Simulation summary

compound, case, functional, remark, result
gas-phase DEA pathway of NiF(OH) with NiF⁻ as the ionic fragment and OH as the neutral fragment, -, CCSD(T)//ωB97X-D3(BJ), not checked against measurements; a ground state's spin is unsure; an electronic state is unsure, thermochemical threshold energy at 0 K 2.82 eV
bare Ru(0001) slab, "(1,3-cyclohexadiene)(p-cymene)ruthenium adsorbed on a full inhibitor layer of (dimethylamino)trimethylsilane (bound by SiMe3(NMe2) → SiC5H14N* + ½ H2; 1.9 per nm²), less one molecule per cell,, cell footprint 1.57 nm²", transition-state theory on rev-vdW-DF2//r2SCAN+rVV10, not checked against measurements; with estimated vibrations, Arrhenius activation energy of molecular desorption (250 °C) 1.78 eV; log10 of the rate constant of molecular desorption in s⁻¹ (150 °C) -1.4; log10 of the rate constant of molecular desorption in s⁻¹ (250 °C) 2.6; log10 of the rate constant of molecular desorption in s⁻¹ (350 °C) 5.4
interstitial O at the 52.2° Σ75 asymmetric GB in bcc W with (3 -4 0)/(2 -11 10) planes, "site ranked 3 of 117 by stability with a machine-learned interatomic potential (1 = most stable), 0.66 solute atoms/nm²", r2SCAN + Landauer transport, this method missed its lab check on pure metals' clean boundaries, specific resistance added to the clean boundary's -0.003 fΩ m²; specific resistance 1.62 fΩ m²; mean electron reflection probability (incident from the (3 -4 0) grain) 56.8 %; mean electron reflection probability (incident from the (2 -11 10) grain) 57.2 %; Landauer conductance per area 0.3510 ×10¹⁵ S/m²
NF3 adsorbed on the clean Ti(0001) surface, "intact molecule, surface coverage 0.84 nm^-2", r2SCAN+rVV10, "the slab's magnetism is unchecked; the slab's magnetism is probably much exaggerated; at best metastable, as a reacted form is lower in r2SCAN+rVV10", work function change on adsorption -0.12 eV; magnitude of the adsorbate's Hirshfeld spin moment 0.22 μB
gaseous SeH(SH), -, PBE0-D3(BJ), -, Se-H distance (centre to ligand) 1.472 Å; Se-S distance (centre to ligand) 2.190 Å; intrinsic atomic orbital charge on the central Se -0.03 e; Bader charge on the central Se 0.21 e
gaseous Al(OMe)2, name: dimethoxoaluminium, PBE0-D3(BJ)//ωB97X-D3(BJ), not checked against measurements, vertical ionization energy 8.16 eV; adiabatic ionization energy 6.95 eV; vertical electron affinity 0.99 eV; adiabatic electron affinity 1.41 eV; anion vertical detachment energy 1.77 eV
isolated slab with 3 metal-atom layers built from bulk P21/c HfO2 in the (111) orientation, "lateral cell dimensions optimized, as-cut areas used, no adsorbates", one-shot HSE06 on r2SCAN+rVV10 orbitals and geometries, this method missed its lab check; the k-mesh can miss a band edge, "ionisation energy (from the bulk band edge, mean of both faces) 8.10 eV"
gaseous SnF4(NH3), name: amminetetrafluorotin, r2SCAN-D4//ωB97X-D3(BJ), not checked against measurements, vertical ionization energy 12.31 eV; adiabatic ionization energy (the cation is in loosely held pieces) 10.58 eV; vertical electron affinity 0.62 eV; adiabatic electron affinity 1.52 eV; anion vertical detachment energy 2.87 eV